DFT results

DFT (PBEsol) run on 3-atom Zn cluster on bare β-Si3N4(0001), adsorption only, no surface reaction (remark: the same calculation in r2SCAN+rVV10 missed its lab check; the surface is metastable, as it has a lower form) finished: energy difference between heaped or upright and flat-lying structures (former minus latter) = 2.07 eV
r²SCAN+rVV10 run on Mn cluster with 4 atoms on θ-TaN(0001), the next N sites being fully occupied by NH, adsorption only, no surface reaction (remark: this method missed its lab check; rests on an intact structure that is metastable against reacting with the surface; the program warned about an electronic state; the slab's magnetism may be an artefact; an idealized termination) finished: energy difference between heaped or upright and flat-lying structures (former minus latter) = 1.17 eV
RPBE run on cluster of 6 Zn atoms on Al(111), adsorption only, no surface reaction (remark: the same calculation in r2SCAN+rVV10 missed its lab check; a larger cell may hold a lower, longer shape) finished: energy difference between heaped or upright and flat-lying structures (former minus latter) = 0.14 eV
DFT (PBEsol) run on Zn_2/TiC(100) (clean surface), adsorption only, no surface reaction (remark: the same calculation in r2SCAN+rVV10 missed its lab check) finished: energy difference between heaped or upright and flat-lying structures (former minus latter) = 0.77 eV